DFT results

- underdense amorphous InGaZnO4 of density 5.24 g/cm³, In atom (with a share of the trapped electrons; neighbours O at 2.11, 2.15, 2.29 and 2.42 Å; nearest metal Zn at 2.61 Å; 2.18 Å from the defect) at an O vacancy holding one H (charge -1; as H on metal; the missing O was bonded to 1 In, 1 Ga and 1 Zn; nearest metals Zn at 1.5 Å, Ga at 1.9 Å, In at 2.2 Å, Zn at 2.7 Å and In at 3.1 Å): LAK ΔSCF on r²SCAN geometries (remark: not checked against measurements; a learned potential made the glass; metals trap two of the electrons, and in HSE06 such forms are almost never as stable as charge +1; without the cell's charged background, about 0.2 eV higher per unit of positive charge) In 3d core-level shift (CLS) from the mean In binding energy in the pristine film -0.35 eV
- freestanding ZrO2 membrane with (101) faces and 12 cation layers, derived from the polar oIII polymorph (Pca2_1), polar axis ∥ c, adsorbate-free, P+ and P− faces refer to the as-cut slab: one-shot HSE06 on r²SCAN+rVV10 orbitals and geometries (remark: not checked against measurements) energy of the parent bulk crystal relative to the bulk monoclinic (P21/c) phase 62.4 meV per cation
- a-Si3N4 slab terminated by NH2 (4.3 nm⁻²) and NH (4.3 nm⁻²), MoO2Cl2 adsorbed on a full inhibitor layer of benzotriazole (bound by benzotriazole + NH2* → C6H4N3* + NH3; 3.4 per nm²), less one molecule per cell,, surface cell area 1.16 nm², p = 10 Pa: transition-state theory on HSE06-D3(BJ)//r²SCAN+rVV10 (remark: not checked against measurements; one patch of a glass that a learned potential made; the slab has a lower form; with estimated vibrations) base-10 logarithm of the equilibrium fractional coverage of the intact adsorbate at 400 °C, without reactions -3.7
- amorphous phase of In-Ga-Zn-O with 4:1:1 cation stoichiometry, In atom (neighbours O at 2.05, 2.07, 2.17, 2.23 and 2.29 Å; nearest metal Zn at 3.08 Å; 2.73 Å from the defect) at interstitial H (charge +1; as a hydroxyl; nearest metals Zn at 2.4 Å, In at 2.5 Å, In at 2.6 Å, In at 2.7 Å and In at 2.7 Å): r2SCAN (remark: not checked against measurements; a learned potential made the glass; without the cell's charged background, about 0.2 eV higher per unit of positive charge; with the core hole its sign may differ) In 1s binding energy shift in the initial-state approximation, relative to the In mean in the pristine film 0.05 eV, initial-state indium 1s core-electron binding energy minus that of the same atom without the defect 0.17 eV